Computed values

formula  system  method  remark  adsorption free energy in the harmonic approximation at 200 °C and 10 Pa [eV]  adsorption free energy in the harmonic approximation at 300 °C and 10 Pa [eV]  adsorption free energy in the harmonic approximation at 400 °C and 10 Pa [eV]
C6H6 adsorbed on Si/Ti-terminated C54-TiSi2(131) (axes a < b < c)  -  optB88-vdW//rev-vdW-DF2  the same calculation in rev-vdW-DF2 missed its lab check on binding energies  -0.14  0.11  0.37
Al(hfac)(CH3)2 adsorbed on Rh(100)  hfac: hexafluoroacetylacetonate  optB88-vdW//rev-vdW-DF2  the same calculation in rev-vdW-DF2 missed its lab check on binding energies  -1.04  -0.69  -0.34
AlHI2 on the Al-terminated (110) surface of D0₂₃ ZrAl3  -  RPBE//rev-vdW-DF2  the same calculation in rev-vdW-DF2 missed its lab check on binding energies  -0.40  -0.13  0.14
C6H6* on Pt(111)  -  optB88-vdW//rev-vdW-DF2  the same calculation in rev-vdW-DF2 missed its lab check on binding energies  -0.48  -0.20  0.08
Al(N(CH3)2)2(iPr-amd) adsorbed on Al/Cu-terminated θ-CuAl2(101)  iPr-amd: N,N'-diisopropylacetamidinate  r2SCAN+rVV10//rev-vdW-DF2  the same calculation in rev-vdW-DF2 missed its lab check on binding energies  -0.42  -0.05  0.31
CH3CCH adsorbed on the Al/Ru-terminated RuAl(110) surface  -  r2SCAN+rVV10//rev-vdW-DF2  the same calculation in rev-vdW-DF2 missed its lab check on binding energies; the slab's lower magnetic state isn't used  -2.02  -1.75  -1.49
MoH2Cp2 adsorbed on Mo/Si-terminated tetragonal MoSi2(110)  -  r2SCAN+rVV10//rev-vdW-DF2  the same calculation in rev-vdW-DF2 missed its lab check on binding energies  -1.57  -1.30  -1.03
[CH3][N]1[SiH]2[N]([CH3])[C]12[CH3] adsorbed on Ni(111)  -  optB88-vdW//rev-vdW-DF2  the same calculation in rev-vdW-DF2 missed its lab check on binding energies; some starts fell apart, so it may be short-lived  -2.17  -1.89  -1.62
SiH3OC(CH3)(CHC(CH3)(O)) adsorbed on Ni/Si-terminated NiSi(010) (axes b < a < c)  -  RPBE//rev-vdW-DF2  the same calculation in rev-vdW-DF2 missed its lab check on binding energies; a lower, chelated state may have been missed  0.60  0.96  1.31
cyclic adsorbate CH(SiH3)CHCHCHCH on the Si termination of HfSi(210) (lattice constants a > c > b)  -  optB88-vdW//rev-vdW-DF2  the same calculation in rev-vdW-DF2 missed its lab check on binding energies  -0.47  -0.17  0.12
CO adsorbed on Si-terminated ZrSi2(021) (axes c < a < b)  -  rev-vdW-DF2  this method missed its lab check on binding energies  0.01  0.24  0.46
AlCpI2 adsorbed on Al/Cu-terminated η2-CuAl(001) (axes b < c < a)  -  r2SCAN+rVV10//rev-vdW-DF2  the same calculation in rev-vdW-DF2 missed its lab check on binding energies; an adsorbate's ring lies on the surface, and has nearly left its metal  -1.14  -0.83  -0.52
N(CH3)3 adsorbed on Al-terminated Ni2Al3(10-11)  -  optB88-vdW//rev-vdW-DF2  the same calculation in rev-vdW-DF2 missed its lab check on binding energies  0.15  0.40  0.65